Calculated properties

| Crystal | Case | Method | Remark | net Mo loading per cycle at T = 400 °C [atoms/nm²] |
|---|---|---|---|---|
| thermal ALD of Mo on Mo(110) from Mo((CH3)3CN)2Cl2, then AlH3(N(CH3)3) | doses: 10 Pa for 2 s then 100 Pa for 10 s, with 5 s purges | a mean-field microkinetic model on optB88-vdW//rev-vdW-DF2 (worse than guessing on published processes) | this model missed its lab check; the model has no sink for the precursor's carbon, so any that stays limits growth; the cycles deposit an excess of the co-reactant's metal, off the film's composition, with solid AlN favoured; the co-reactant alone keeps depositing its own metal | 0.42 |